Computed values

DFT-HSE06 predicts that RbBrF (I4/mmm) has a computed minimum direct energy gap of 3.767 eV and an orientationally averaged effective hole mass (harmonic average) of 2.205 m₀.